First-principles data

## Zr₂PI₂ in P-3m1
r2SCAN+rVV10 results
crystallographic density Dx: 5.83 g/cc
cohesive energy: 5.03 eV atom⁻¹
total DOS at the Fermi energy: 0.233 per eV per atom

## B2 PdCu
DFT (r2SCAN) results
crystallographic density Dx: 10.67 g/cc
ΔE vs. competing phases: -15 meV/atom
cohesive energy: 4.12 eV atom⁻¹
total DOS at the Fermi energy: 0.55 per eV per atom

## Mg₂CdSb₂ in P3m1
DFT (r2SCAN) results
crystallographic density Dx: 5.09 g/cc
ΔE vs. competing phases: 20 meV/atom
cohesive energy: 2.27 eV atom⁻¹

## CaMg₂F₆ in P-31m
DFT (r2SCAN) results
crystallographic density Dx: 3.00 g/cc
ΔE vs. competing phases: 25 meV/atom
cohesive energy: 5.14 eV atom⁻¹

## YScAs2 in P4/mmm
DFT (r2SCAN) results
crystallographic density Dx: 5.18 g/cc
ΔE vs. competing phases: 48 meV/atom
cohesive energy: 5.13 eV atom⁻¹
total DOS at the Fermi energy: 0.09 per eV per atom

## elpasolite K₂NaAlF₆
DFT (r2SCAN) results
crystallographic density Dx: 3.05 g/cc
ΔE vs. competing phases: -47 meV/atom
cohesive energy: 4.64 eV atom⁻¹
observed: density 2.99 g/cm³ (elpasolite, measured specific gravity)

## NaVO2 in R-3m
r2SCAN+U results
crystallographic density Dx: 4.21 g/cc
ΔE vs. competing phases: -68 meV/atom

## CaNi₂Al₃ in P6/mmm
r2SCAN+rVV10 results
crystallographic density Dx: 4.13 g/cc
ΔE vs. competing phases: 82 meV/atom
cohesive energy: 4.34 eV atom⁻¹
total DOS at the Fermi energy: 0.63 per eV per atom

## K₂In₂Al₃F₁₃ in C2/m
r2SCAN+rVV10 results
crystallographic density Dx: 3.66 g/cc
ΔE vs. competing phases: 33 meV/atom
cohesive energy: 4.84 eV atom⁻¹

## ScNbB₂ in Amm2
DFT (r2SCAN) results
crystallographic density Dx: 5.40 g/cc
ΔE vs. competing phases: 114 meV/atom
cohesive energy: 6.37 eV atom⁻¹
total DOS at the Fermi energy: 0.50 per eV per atom

## BaS₂ in C2/c
r2SCAN+rVV10 results
crystallographic density Dx: 3.82 g/cc
ΔE vs. competing phases: 6 meV/atom
cohesive energy: 4.48 eV atom⁻¹
observed: density 3.84 g/cm³ (YbS2 type, single crystal, X-ray density, X-ray diffraction)

## SrIBr in Pnma
r2SCAN+rVV10 results
crystallographic density Dx: 4.93 g/cc
ΔE vs. competing phases: -16 meV/atom
cohesive energy: 3.84 eV atom⁻¹

## TiGa₂ in Cmcm
DFT (r2SCAN) results
crystallographic density Dx: 6.56 g/cc
ΔE vs. competing phases: 88 meV/atom
cohesive energy: 3.85 eV atom⁻¹
total DOS at the Fermi energy: 0.61 per eV per atom

## K₂Sn₂O₃ in I2₁3
r2SCAN+rVV10 results
crystallographic density Dx: 4.26 g/cc
ΔE vs. competing phases: -50 meV/atom
cohesive energy: 4.11 eV atom⁻¹
observed: K2Sn2O3 (rhombohedral, R-3m): density 3.98 g/cm³

## Sr₃BiF₄ in P4/mmm
DFT (r2SCAN) results
crystallographic density Dx: 5.43 g/cc
ΔE vs. competing phases: -7 meV/atom
cohesive energy: 4.84 eV atom⁻¹
total DOS at the Fermi energy: 0.09 per eV per atom

## Cs₂SnH₂F₄ in C2/m
r2SCAN+rVV10 results
crystallographic density Dx: 4.52 g/cc
ΔE vs. competing phases: 106 meV/atom
cohesive energy: 3.55 eV atom⁻¹